According to r²SCAN, La2IrZn7 (P-4m2, no. 115) has an electric field gradient asymmetry η at the lanthanum nucleus of 0.12, a Vzz at the Ir nucleus of 3.48 ×10²¹ V/m² and an electric field gradient asymmetry η at the iridium nucleus of 0.00. At the r²SCAN level, 193Ir Mössbauer spectroscopy of double perovskite Sr2FeIrO6 (P21/c, no. 14) shows an Ir quadrupole splitting of 0.06 mm/s. According to HSE06 + spin-orbit coupling, p-type conduction in BiSbTe3 (P2/m, no. 10) has a Seebeck coefficient S at T = 300 K and doping concentration 1e+21 cm⁻³ of 31 μV K⁻¹. At the r2SCAN+U+rVV10 level, K2Fe2Br7 (P-1) shows a total magnetic moment per atom of 0.0 μB/atom. According to DD-RSH-CAM, the S_N defect in Ba2VN3 (Cmce, no. 64) (8f site, fractional coordinates 0, 0.1, 0.37) (remark: further charges may be stable) has a donor level (+/0) below Ec of 1.07 eV. According to HSE06 + spin-orbit coupling, WTe2 (P-6m2, no. 187) has a Seebeck coefficient Sc of the undoped material at 600 K of -883 μV K⁻¹ and a Seebeck coefficient Sc of the undoped material at 900 K of -683 μV K⁻¹. According to r2SCAN + spin-orbit coupling, CoRhAl2 (P4/mmm, no. 123) has a magnetocrystalline anisotropy K of 0.38 MJ/m³ and a magneto-crystalline anisotropy energy E_MCA of 0.12 meV per magnetic atom. At the PBE0 level, a nearest-neighbor Ge_Ga–V_O pair in beta-Ga2O3 (C2/m, no. 12) shows a transition level (+/-) above Ev of 4.56 eV. According to r2SCAN+U, Y2CoFeO6 (C2/m, no. 12) has a ΔE_hull of 49 meV per atom and a mass density of 5.97 g cm⁻³. According to r²SCAN, SrSO4 (P21/c, no. 14) (300 K) has a single-grain lattice thermal conductivity κl (a axis, 100 nm grain) of 2.1 W m⁻¹ K⁻¹, a phonon thermal conductivity in the b direction inside one 100 nm grain of 1.6 W m⁻¹ K⁻¹ and a lattice thermal conductivity along the c axis within a single 100 nm grain of 1.9 W m⁻¹ K⁻¹. At the r²SCAN level, 197Au Mössbauer spectroscopy of Mg2AuGa2 (C2/m, no. 12) shows an Au quadrupole splitting of -1.50 mm/s, a Vzz at the Au nucleus of -13.7 ×10²¹ V/m² and an electric field gradient asymmetry η at the gold nucleus of 0.47. According to r2SCAN with HSE06 band edges, the Cu_i defect in coesite (SiO2) (remark: further charges may be stable) has a ZPL (h⁺ capture at q = -1) of 5.90 eV.